r2SCAN+rVV10 gives a surface Zn atom (bonded to H and 3 O; 1.4 Å below the adsorbate-free surface's top heavy atom) beside reacted B2H6 (rearranged) on hydroxylated wurtzite ZnO(0001), with 5.6 bridging OH per nm² (coverage 0.92 per nm²) (remark: the slab has an unscreened polarization field; other products may be lower) a bond length Zn-H of 1.83 Å, a shortest bond length Zn-O of 1.93 Å and a longest bond length Zn-O of 1.94 Å.